Calculated properties

According to HSE06, LiB3N (P-3m1) has a calculated smallest direct band-gap energy E_g,dir of 3.56 eV.
According to HSE06, monoclinic SnB2O5 (P2_1/c) has a calculated smallest direct band-gap energy E_g,dir of 3.82 eV.
According to HSE06, triclinic Ca20Si8O33(CO3)3 (P1) has a calculated smallest direct band-gap energy E_g,dir of 5.13 eV.
At the r2SCAN level, tetragonal Ca2As2O7 (P4_12_12) shows a calculated smallest direct band-gap energy E_g,dir of 4.41 eV.
According to r²SCAN+rVV10, trigonal Li2TlMgSbSe4 (P3m1) has a calculated smallest direct band-gap energy E_g,dir of 1.15 eV.
According to HSE06, trigonal Si2HCl (P3m1) has a calculated smallest direct band-gap energy E_g,dir of 2.64 eV.
According to r2SCAN, scheelite-type PbMoO4 has a calculated smallest direct band-gap energy E_g,dir of 3.13 eV.
According to HSE06, PbBiCuO2Te (P4/nmm) has a calculated smallest direct band-gap energy E_g,dir of 1.17 eV.
According to HSE06, brookite TiO2 (Pbca) has a calculated smallest direct band-gap energy E_g,dir of 3.87 eV. In experiments on it, the band gap is 3.2 eV (brookite, direct).
According to HSE06, orthorhombic LiNiVO4 (Imma) has a calculated smallest direct band-gap energy E_g,dir of 4.06 eV.
At the HSE06 level, AuRhS2 (R-3m) shows a calculated smallest direct band-gap energy E_g,dir of 2.32 eV and a calculated E_g (with SOC) of 1.53 eV.
At the HSE06 level, In3GaN4 (Cm) shows a calculated smallest direct band-gap energy E_g,dir of 1.04 eV.
According to HSE06, cubic LaYCu6Ga4Rh4O24 (P23) has a calculated smallest direct band-gap energy E_g,dir of 1.26 eV and a calculated E_g (with SOC) of 1.15 eV.
According to HSE06, monoclinic AgAu2In3O6 (C2/m) has a calculated smallest direct band-gap energy E_g,dir of 1.36 eV and a calculated E_g (with SOC) of 1.27 eV.
According to r²SCAN+rVV10, monoclinic AcI3 (P2_1/m) has a calculated smallest direct band-gap energy E_g,dir of 2.90 eV.
According to HSE06, monoclinic Ba4As2Te (Cc) has a calculated smallest direct band-gap energy E_g,dir of 1.77 eV and a calculated E_g (with SOC) of 1.66 eV.